Computed values

When a silicon interstitial in 4H-silicon carbide (4H polytype, charge -1, spin 1/2, about C1 symmetry, nucleus: Si with 4 C at 1.79 to 1.89 Å, 2.82 Å from the atom with the most spin) is calculated with HSE06 hybrid DFT (remark: this charge is never the stable one; the isotropic part lacks core polarization), the isotropic hyperfine constant a(²⁹Si) is -18.3 MHz and the anisotropic ²⁹Si hyperfine constant b (A∥ = a + 2b) is -1.90 MHz.
We ran r2SCAN meta-GGA on a Ga atom (bonded to 4 O at 1.78 to 2.12 Å) in amorphous indium gallium zinc oxide with an atomic ratio of In:Ga:Zn = 3:1:1 (quenched structure 4, no defects) (remark: such values missed their lab check; a learned potential made the glass) and found that its ⁷¹Ga quadrupolar coupling constant C_Q is 37.1 MHz and its quadrupolar asymmetry parameter ηQ is 0.63.
We ran r2SCAN+rVV10 on a shorted capacitor of tetragonal (P4mm) PbTiO3 (001) between Pt(001) electrodes (13 cation planes thick, ending in PbO, fcc Pt strained to fit the film, abrupt single-domain model, planes counted from the interface that the polarization points away from) (remark: not checked against measurements) and found that its Fermi-level density of states of cation layer 13 is 0.066 per eV per cation.
When the band of the Si-O stretch of OH bonded to Si (mixed with the motion of the slab's own bonds; the lower in wavenumber of 2 such; one mode per cell) at the reacting site before the step O-H* + O-Hf(C5H5)(NMe2)2* → (O)2Hf(C5H5)(NMe2)* + HNMe2 (earlier: HfCp(NMe2)3 binds at O-H and loses NMe2 as HNMe2) on amorphous SiO2 with 4.1 OH/nm² (simulation cell of 1.5 nm²) is calculated with rev-vdW-DF2 (remark: such values missed their lab check in r2SCAN+rVV10; one small patch, and a learned potential made the glass), the ω_harm is 895 cm^-1.
We ran a collision-limit estimate on ωB97M-V//PBE0-D3(BJ) on the gas-phase reaction PH2(OiPr) → PH2 + OiPr (remark: not checked against measurements) and found that its upper-bound log10 k(p→∞) at 200 °C, with k in s⁻¹ is -18.6, its upper-bound log10 k(p→∞) at 300 °C, with k in s⁻¹ is -12.1 and its upper-bound log10 k(p→∞) at 400 °C, with k in s⁻¹ is -7.5.
When a Ga atom (neighbours O at 1.79, 1.81, 1.81 and 1.97 Å; nearest metal Ga at 2.84 Å; 2.7 Å from the defect) at interstitial H (charge 0; as unbonded H; nearest metals Ga at 2.4 Å, Ga at 2.7 Å, Ga at 2.8 Å, Ga at 2.9 Å and Ga at 3.0 Å) in amorphous-phase Ga2O3 is calculated with LAK on r2SCAN geometries (remark: a learned potential made the glass; this form is never the stable one in HSE06), the site-projected s spin magnetisation (PAW sphere) is -0.001 electrons, the np↑ − np↓ within the atomic PAW sphere is -0.003 electrons and the atomic d spin population ρd within the PAW radius is 0.000 electrons.
We ran LAK on r2SCAN geometries on an O atom (bonded to 1 In, 1 Ga and 2 Zn; 3.94 Å from the defect) at an O vacancy holding one H (charge -1; as H on metal; the missing O was bonded to 1 In, 2 Ga and 1 Zn; nearest metals Ga at 2.0 Å, Zn at 2.0 Å, Ga at 2.2 Å, In at 2.4 Å and Zn at 3.3 Å) in amorphous-phase InGaZnO4 (remark: such values missed their lab check; a learned potential made the glass; it may ionize in a larger cell; metals trap two of the electrons, and in HSE06 such forms are almost never as stable as charge +1) and found that its electric quadrupole coupling constant C_Q of the O-17 nucleus is -1.87 MHz.
When indium substituting for germanium in a free-standing black-phosphorus-like puckered GeS monolayer is calculated with HSE06 hybrid DFT, the largest stable q (signed) is 1 e and the most negative thermodynamically stable charge is -1 e.